{"compound": "Hg-1212 (Hg-1212)", "method": "r²SCAN", "remark": "without LO-TO splitting", "highest-frequency Γ mode without LO–TO splitting [cm⁻¹]": 637}
{"compound": "monoclinic NaLaCoWO6", "space_group": "P21", "method": "r2SCAN+U and HSE06", "ε∞": 4.39, "ionic dielectric constant": 15.8, "optical refractive index": 2.10, "birefringence magnitude": 0.059, "sub-bandgap reflectance": 0.125, "αe [Å³ per formula unit]": 15.3}
{"compound": "tetragonal AlPSe4", "space_group": "P-42c", "method": "r2SCAN and r2SCAN+rVV10", "ε∞": 5.41, "ionic dielectric constant": 1.48, "optical refractive index": 2.33, "birefringence magnitude": 0.025, "sub-bandgap reflectance": 0.159, "αe [Å³ per formula unit]": 23.5}
{"compound": "tetragonal NaTbO2", "space_group": "I41/amd", "method": "r²SCAN", "gravimetric heat capacity at constant volume (298 K) [J/(g K)]": 0.393}
{"compound": "orthorhombic GaRhO3", "space_group": "Cmc21", "method": "r2SCAN+rVV10", "energy difference ΔE (non-polar reference minus polar structure) [meV per atom]": 409}
{"compound": "B2 ruthenium monosilicide", "system": "absolute temperature 300 K", "method": "r²SCAN", "frequency at which the normalised accumulated lattice thermal conductivity reaches 50% [cm⁻¹]": 160, "frequency at which the normalised accumulated lattice thermal conductivity reaches 90% [cm⁻¹]": 241}
{"compound": "orthorhombic RuIr3O8", "space_group": "Immm", "method": "r²SCAN", "wavenumber shift per unit pressure of the highest-lying mode [cm-1/GPa]": 5.5, "−∂ln ν/∂ln V for the topmost phonon mode": 2.06, "minimum mode Grüneisen parameter for frequencies at or above 50 cm-1": -2.75, "volumetric elastic modulus [GPa]": 283}
{"compound": "rhombohedral BiNi2ScO6", "space_group": "R3", "method": "r2SCAN+U", "rms atomic displacement of bismuth per Cartesian direction at 0 K [Å]": 0.026, "rms atomic displacement of nickel per Cartesian direction at 0 K [Å]": 0.039, "rms atomic displacement of scandium per Cartesian direction at 0 K [Å]": 0.041, "rms atomic displacement of oxygen per Cartesian direction at 0 K [Å]": 0.054}
{"compound": "rhombohedral Zr3O", "space_group": "R-3c", "method": "r²SCAN", "intrinsic resistivity at 300 K [uOhm cm]": 57.0}
{"compound": "triclinic Li4As2O7 (lithium pyroarsenate)", "space_group": "P-1", "system": "mobile electrons", "method": "HSE06 + spin-orbit coupling", "thermoelectric power (TEP) at 900 K with doping of 1e+18 per cubic centimetre [μV/K]": -572, "thermoelectric power (TEP) at 900 K with doping of 1e+19 per cubic centimetre [μV/K]": -375, "thermoelectric power (TEP) at 900 K with doping of 1e+20 per cubic centimetre [μV/K]": -188}
{"compound": "monoclinic AuGaS2", "space_group": "Cc", "method": "r²SCAN", "index of refraction (polarization at polar angle 25° from z, azimuth 180° from x)": 2.549, "index of refraction for b-polarized light": 2.565, "index of refraction (polarization at polar angle 65° from z, azimuth 0° from x)": 2.740}
{"compound": "monoclinic RbCr3S5", "space_group": "C2/m", "system": "absolute temperature 300 K", "method": "r²SCAN", "lattice thermal conductivity (kL) [W/(m·K)]": 6.1, "κ_lat without phonon-isotope scattering [W/(m·K)]": 6.2, "lattice thermal conductivity at a grain size of 100 nm [W/(m·K)]": 4.2, "thermal diffusivity due to phonons [mm²/s]": 3.2, "volumetric specific heat at constant volume [MJ/(m³ K)]": 1.89, "heat-capacity-weighted anharmonic linewidth-to-frequency ratio in percent": 0.83}